{"formula": "reaction Ti(N(CH3)2)2(NH2)Cl* → Ti(N(CH3)2)2(NH)Cl* + H* on N/Ti-terminated TiN(100)", "xc": "harmonic transition-state theory on optB88-vdW//rev-vdW-DF2", "remark": "the same calculation in rev-vdW-DF2 missed its lab check on barriers", "log10 of the forward rate constant in s⁻¹ (200 °C)": 1.4, "log10 of the forward rate constant in s⁻¹ (300 °C)": 3.4, "log10 of the forward rate constant in s⁻¹ (400 °C)": 4.8, "log10 of the backward rate constant in s⁻¹ (300 °C, per site at unit coverages)": 5.0}
{"formula": "CH₃C(O)CHCCHC* + O* → CH₂C(O)CHCCHC* + OH* on Ir(111)", "xc": "harmonic transition-state theory on RPBE//rev-vdW-DF2", "remark": "the barrier may be too low, as DFT didn't follow the whole path", "log10 of the forward rate constant in s⁻¹ (200 °C, per site at unit coverages)": 0.0, "log10 of the forward rate constant in s⁻¹ (300 °C, per site at unit coverages)": 2.1, "log10 of the forward rate constant in s⁻¹ (400 °C, per site at unit coverages)": 3.5, "log10 of the backward rate constant in s⁻¹ (300 °C, per site at unit coverages)": 6.3}
{"formula": "elementary step Ta(CH₃)₃Cl₂* + SiCl₃* → Ta(CH₃)₃Cl* + SiCl₄* on Si-terminated TaSi₂(101̄2)", "xc": "harmonic transition-state theory on optB88-vdW//rev-vdW-DF2", "remark": "the same calculation in rev-vdW-DF2 missed its lab check on barriers", "log10 of the forward rate constant in s⁻¹ (200 °C, per site at unit coverages)": -4.4, "log10 of the forward rate constant in s⁻¹ (300 °C, per site at unit coverages)": -1.3, "log10 of the forward rate constant in s⁻¹ (400 °C, per site at unit coverages)": 0.8, "log10 of the backward rate constant in s⁻¹ (300 °C, per site at unit coverages)": 3.6}
{"formula": "the reaction Ni(tmeda)* → Ni* + tmeda* on Al/Ni-terminated NiAl(110)", "case": "tmeda: tetramethylethylenediamine", "xc": "harmonic transition-state theory on optB88-vdW//rev-vdW-DF2", "remark": "the same calculation in rev-vdW-DF2 missed its lab check on barriers; DFT didn't follow the whole path", "log10 of the forward rate constant in s⁻¹ (200 °C)": 3.4, "log10 of the forward rate constant in s⁻¹ (300 °C)": 5.1, "log10 of the forward rate constant in s⁻¹ (400 °C)": 6.2, "log10 of the backward rate constant in s⁻¹ (300 °C, per site at unit coverages)": 10.1}
{"formula": "the reaction CHOH* → COH* + H* on Ni/Si-terminated NiSi(111)", "xc": "harmonic transition-state theory on rev-vdW-DF2", "remark": "this method missed its lab check on barriers", "log10 of the forward rate constant in s⁻¹ (200 °C)": 4.3, "log10 of the forward rate constant in s⁻¹ (300 °C)": 6.0, "log10 of the forward rate constant in s⁻¹ (400 °C)": 7.1, "log10 of the backward rate constant in s⁻¹ (300 °C, per site at unit coverages)": 6.0}
{"formula": "the reaction acac* → CH3CCHC(CH3)O* + O* on Al/Ir-terminated IrAl(110)", "case": "acac: acetylacetonate", "xc": "harmonic transition-state theory on r2SCAN+rVV10//rev-vdW-DF2", "remark": "the same calculation in rev-vdW-DF2 missed its lab check on barriers", "log10 of the forward rate constant in s⁻¹ (200 °C)": 9.1, "log10 of the forward rate constant in s⁻¹ (300 °C)": 9.8, "log10 of the forward rate constant in s⁻¹ (400 °C)": 10.2, "log10 of the backward rate constant in s⁻¹ (300 °C, per site at unit coverages)": 6.1}
{"formula": "the reaction MoO2(acac)* → MoO2* + acac* on Mo(110)", "case": "acac: acetylacetonate", "xc": "harmonic transition-state theory on rev-vdW-DF2", "remark": "this method missed its lab check on barriers; the barrier may be too low, as DFT didn't follow the whole path; an earlier saddle may be higher", "log10 of the forward rate constant in s⁻¹ (200 °C)": 5.1, "log10 of the forward rate constant in s⁻¹ (300 °C)": 6.7, "log10 of the forward rate constant in s⁻¹ (400 °C)": 7.8, "log10 of the backward rate constant in s⁻¹ (300 °C, per site at unit coverages)": 3.0}
{"formula": "decomposition of adsorbed OCH(O)NCHO to adsorbed NCHO and adsorbed HCOO on the Cu(111) surface", "xc": "harmonic transition-state theory on r2SCAN+rVV10//rev-vdW-DF2", "remark": "the same calculation in rev-vdW-DF2 missed its lab check on barriers", "log10 of the forward rate constant in s⁻¹ (200 °C)": 8.2, "log10 of the forward rate constant in s⁻¹ (300 °C)": 9.1, "log10 of the forward rate constant in s⁻¹ (400 °C)": 9.8, "log10 of the backward rate constant in s⁻¹ (300 °C, per site at unit coverages)": 3.1}